Simulation summary

PET-OMat-S (machine-learned potential) run on MgSn2Y in P4/mmm, no. 123 finished: lowest ω_opt(Γ) (< 0 if imaginary) = 81.43 cm^-1
rVV10 run on Bi2OS2 in P4/nmm, no. 129, (110) biaxial strain, ε = -1.5% finished: lowest ω_opt(Γ) (< 0 if imaginary) = 24.40 cm^-1
DFT-r2SCAN run on Co2FeGa in P4/mmm, no. 123, constrained to the Co2FeAl lattice finished: lowest ω_opt(Γ) (< 0 if imaginary) = 145.8 cm^-1
BEEF-vdW run on rock-salt NbC in Fm-3m, +2.25% uniaxial strain along [111] finished: lowest ω_opt(Γ) (< 0 if imaginary) = 498.8 cm^-1
MACE-MPA-0 (machine-learned potential) run on CHf2Ti2 in P-3m1, no. 164, constrained to the Hf2Ti2O lattice finished: lowest ω_opt(Γ) (< 0 if imaginary) = 66.49 cm^-1
r²SCAN+D3(BJ) run on C2F6O3 in P-1, no. 2, at 3 gigapascals finished: lowest ω_opt(Γ) (< 0 if imaginary) = 51.36 cm^-1
DFT-r2SCAN run on Cd5Se3Te2 in R3m, no. 160, uniaxial strain ∥ [0001]: +1.5%, transverse dimensions constant finished: lowest ω_opt(Γ) (< 0 if imaginary) = 21.84 cm^-1
HSE06+D3(BJ) run on MoS3Se5W3 in P3m1, no. 156, at 1.5 gigapascals finished: lowest ω_opt(Γ) (< 0 if imaginary) = 25.65 cm^-1
DFT-r2SCAN run on LiCuSc2Se4 in I-42m, +3.6% shear strain between [100] and [001] finished: lowest ω_opt(Γ) (< 0 if imaginary) = 60.02 cm^-1, mean electronic dielectric constant ε∞ = 6.238, polarization-averaged long-wavelength refractive index = 2.498
PET-OMat-S (machine-learned potential) run on gamma′-Co3Ti, biaxially strained by +2.4% in the (110) plane, cell otherwise fixed finished: lowest ω_opt(Γ) (< 0 if imaginary) = 150.9 cm^-1
DFT (LDA) run on Br2HY in P6_3/mmc, no. 194, (0001) biaxial strain, ε = +2.4% finished: lowest ω_opt(Γ) (< 0 if imaginary) = 26.66 cm^-1
WC run on AuI4Li2Na in I-42m, no. 121 finished: lowest ω_opt(Γ) (< 0 if imaginary) = 11.05 cm^-1
DFT-PBEsol run on Cu3Si4 in I4/mmm, no. 139 finished: lowest ω_opt(Γ) (< 0 if imaginary) = 48.97 cm^-1
DFT (LDA) run on GeSnS3Te in P3m1, -1.5% biaxial strain in the (0001) plane finished: lowest ω_opt(Γ) (< 0 if imaginary) = 25.02 cm^-1
PET-OMat-S (machine-learned potential) run on B2FeInO6 in R-3, no. 148 (remark: not the ground state) finished: lowest ω_opt(Γ) (< 0 if imaginary) = 170.5 cm^-1
DFT-PBEsol run on AlLaPd2 in P6_3/mmc, no. 194 finished: lowest ω_opt(Γ) (< 0 if imaginary) = 55.11 cm^-1, basal-plane resistivity due to electron-phonon scattering at room temperature = 15.47 micro-ohm cm, c-axis resistivity due to electron-phonon scattering at room temperature = 33.39 micro-ohm cm, electron-phonon coupling constant λ = 0.351, average distance an electron travels between collisions at room temperature = 7.703 nm